Computed values

GeSiO4 (Cmmm), +3% uniaxial strain along [010], other dimensions held; GW (G0W0 from PBEsol); calculated bandgap: 4.64 eV
antiperovskite ZnCNi3, +3% biaxial strain in the (001) plane; LDA (VWN); calculated bandgap: 0.00 eV
WHf3O8 (Cmmm), on the lattice of WTi3O8; RPBE; calculated bandgap: 0.00 eV
calcite-type AlBO3; GW (G0W0 from PBE); calculated bandgap: 8.54 eV
sinoite (Si2N2O), -1% uniaxial strain along [100]; PBE0@PBE; calculated bandgap: 7.44 eV
TiCl3 (P-31m), on the lattice of ZrCl3; vdW-DF-C09; calculated bandgap: 0.00 eV
Ti4AlN3 (P6_3/mmc); WC; calculated bandgap: 0.00 eV [experimental value: band gap = 0 eV (a metal, no gap)]
SnSi4C5 (P3m1); PBE+D3; calculated bandgap: 0.88 eV